Mg2SnF6 (space group P-31m) was studied in DFT-r2SCAN, where its n(Sn 5s) per atom summed over filled states equals 1.9, its normalized first moment of the occupied Sn 5s projected density of states about the VBM equals -3.03 eV, its n(Sn 5p) per atom summed over filled states equals 0.6, its normalized first moment of the occupied Sn 5p projected density of states about the VBM equals -4.66 eV, its n(F 2p) per atom summed over filled states equals 5.8 and its normalized first moment of the occupied F 2p projected density of states about the VBM equals -3.96 eV.
KOs2O6 (space group P-1) was studied in DFT-r2SCAN, where its n(K 3p) per atom summed over filled states equals 6.0, its occupied K 3p band centre relative to E_F equals -12.86 eV, its n(Os 5d) per atom summed over filled states equals 5.3, its occupied Os 5d band centre relative to E_F equals -5.19 eV, its n(O 2p) per atom summed over filled states equals 4.8 and its occupied O 2p band centre relative to E_F equals -4.62 eV.
Within r²SCAN+rVV10, Tl2SnAs2S6 (space group P-3) is found to have a n(Tl 6s) per atom summed over filled states of 1.9, a normalized first moment of the occupied Tl 6s projected density of states about the VBM of -3.86 eV, a n(Tl 6p) per atom summed over filled states of 0.9, a n(Sn 5s) per atom summed over filled states of 1.2, a normalized first moment of the occupied Sn 5s projected density of states about the VBM of -7.96 eV and a n(Sn 5p) per atom summed over filled states of 2.0.
Within DFT-r2SCAN, LiCa2AtO6 (space group R-3) is found to have a n(At 6p) per atom summed over filled states of 1.5, a normalized first moment of the occupied At 6p projected density of states about the VBM of -5.00 eV, a n(O 2p) per atom summed over filled states of 5.1 and a normalized first moment of the occupied O 2p projected density of states about the VBM of -1.56 eV.
Within DFT-r2SCAN, Mg2In2Ga15 (space group R-3m) is found to have a n(Ga 4p) per atom summed over filled states of 2.0 and an occupied Ga 4p band centre relative to E_F of -3.87 eV.
Al8O5(BO4)(BO3)3 (space group C2/m) was studied in DFT-r2SCAN, where its n(Al 3p) per atom summed over filled states equals 0.7, its normalized first moment of the occupied Al 3p projected density of states about the VBM equals -4.63 eV, its n(B 2p) per atom summed over filled states equals 1.0, its normalized first moment of the occupied B 2p projected density of states about the VBM equals -5.43 eV, its n(O 2p) per atom summed over filled states equals 5.1 and its normalized first moment of the occupied O 2p projected density of states about the VBM equals -3.64 eV.
RuInSn (space group P4/nmm) was studied in DFT-r2SCAN, where its n(Sn 5s) per atom summed over filled states equals 1.2, its occupied Sn 5s band centre relative to E_F equals -7.92 eV, its n(Sn 5p) per atom summed over filled states equals 2.5 and its occupied Sn 5p band centre relative to E_F equals -3.51 eV.
Within DFT-r2SCAN, KCuTiTeSeS (space group P2_1/m) is found to have a n(S 3p) per atom summed over filled states of 4.8 and a normalized first moment of the occupied S 3p projected density of states about the VBM of -3.68 eV.
Within r²SCAN+rVV10, C15H13Cl2NOS (space group P-1) is found to have a n(N 2p) per atom summed over filled states of 3.0, a normalized first moment of the occupied N 2p projected density of states about the VBM of -5.10 eV, a n(S 3p) per atom summed over filled states of 3.7, a normalized first moment of the occupied S 3p projected density of states about the VBM of -4.37 eV, a n(Cl 3p) per atom summed over filled states of 5.0 and a normalized first moment of the occupied Cl 3p projected density of states about the VBM of -4.40 eV.
Within DFT-r2SCAN, Ba2InGe (space group P2_1/m) is found to have a n(Ge 4s) per atom summed over filled states of 1.6, a normalized first moment of the occupied Ge 4s projected density of states about the VBM of -7.57 eV, a n(Ge 4p) per atom summed over filled states of 3.7 and a normalized first moment of the occupied Ge 4p projected density of states about the VBM of -1.32 eV.
Within r²SCAN+rVV10, La3YBi2 (space group P-4m2) is found to have a n(Bi 6s) per atom summed over filled states of 1.6, an occupied Bi 6s band centre relative to E_F of -10.99 eV, a n(Bi 6p) per atom summed over filled states of 3.6 and an occupied Bi 6p band centre relative to E_F of -2.64 eV.
LiSc2SbO6 (space group R3) was studied in DFT-r2SCAN, where its n(O 2p) per atom summed over filled states equals 5.0 and its normalized first moment of the occupied O 2p projected density of states about the VBM equals -1.57 eV.